| formula | case | method | remark | log₁₀ of the barrier-crossing rate (s⁻¹ per free site) from the gas phase at 25 °C and 1 Torr | log₁₀ of the barrier-crossing rate (s⁻¹ per free site) from the gas phase at 250 °C and 1 Torr | log₁₀ of the barrier-crossing rate (s⁻¹ per free site) from the gas phase at 600 °C and 1 Torr | log10(k/s⁻¹) for barrier crossing from the adsorbed state at 25 °C | log10(k/s⁻¹) for barrier crossing from the adsorbed state at 250 °C |
|---|---|---|---|---|---|---|---|---|
| α-cristobalite SiO2(101) with 4.9 single silanols per nm² | etch step (*NH)SiF2(CH3) + H2O(g) → *NH2 + SiF2(CH3)(OH)(g) (H2O breaking the last Si-N back bond), 1.63 nm² cell | transition-state theory on RPBE//r²SCAN+rVV10 | r2SCAN+rVV10 missed its lab check on barriers | -15.0 | -7.7 | -3.7 | -7.7 | 1.1 |